Computed values

1. Ta51Ti49 metallic glass: DFT-r2SCAN (remark: a learned potential made the glass; some cells are partly ordered) isochoric specific heat capacity from harmonic phonons at 100 K 0.146 J g⁻¹ K⁻¹, isochoric specific heat capacity from harmonic phonons at 150 K 0.178 J g⁻¹ K⁻¹, isochoric specific heat capacity from harmonic phonons at 200 K 0.192 J g⁻¹ K⁻¹, isochoric specific heat capacity from harmonic phonons at 250 K 0.200 J g⁻¹ K⁻¹, isochoric specific heat capacity from harmonic phonons at room temperature 0.205 J g⁻¹ K⁻¹, isochoric specific heat capacity from harmonic phonons at 400 K 0.209 J g⁻¹ K⁻¹